- CrFe2B4 [No. 71]: r2SCAN ρλ product along the least favorable axis 32.0 ×10⁻¹⁶ Ω m²
- Sr2Pt2Si [C2/c]: r2SCAN ρλ product along the least favorable axis 72.7 ×10⁻¹⁶ Ω m²
- Sc6Mg5Ge [No. 65]: r2SCAN ρλ product along the least favorable axis 34.3 ×10⁻¹⁶ Ω m²
- Zr3Ni2Ge4 [No. 12]: r2SCAN ρλ product along the least favorable axis 27.0 ×10⁻¹⁶ Ω m²
- niobium arsenide [No. 62]: r2SCAN ρλ product along the least favorable axis 37.5 ×10⁻¹⁶ Ω m²
- MgAu8Sn2 [Immm]: r2SCAN ρλ product along the least favorable axis 16.8 ×10⁻¹⁶ Ω m²
- Hf4Fe3Ru [P4/mmm]: r2SCAN ρλ product along the least favorable axis 54.4 ×10⁻¹⁶ Ω m²
- ScIrB4 [No. 55]: r2SCAN ρλ product along the least favorable axis 24.2 ×10⁻¹⁶ Ω m²
- BaSrMg2 [No. 123]: r2SCAN ρλ product along the least favorable axis 26.9 ×10⁻¹⁶ Ω m²
- Ba2SrAl2Ge2 [Immm]: r2SCAN ρλ product along the least favorable axis 478 ×10⁻¹⁶ Ω m²
- Ba5SnI4 [I4/m]: r²SCAN+rVV10 ρλ product along the least favorable axis 39.6 ×10⁻¹⁶ Ω m²
- CaNi5Sn3 [No. 63]: r2SCAN ρλ product along the least favorable axis 27.8 ×10⁻¹⁶ Ω m²
- Y2Pt8As [No. 38]: r2SCAN ρλ product along the least favorable axis 27.4 ×10⁻¹⁶ Ω m²
- Ba2Ni2Si [No. 166]: r²SCAN+rVV10 ρλ product along the least favorable axis 68.4 ×10⁻¹⁶ Ω m², spin polarisation of the current 19 %
- Y3Cu2B2N3 [No. 139]: r2SCAN ρλ product along the least favorable axis 52.6 ×10⁻¹⁶ Ω m²
- Y4Pd2InGe4 [No. 12]: r2SCAN ρλ product along the least favorable axis 84.5 ×10⁻¹⁶ Ω m²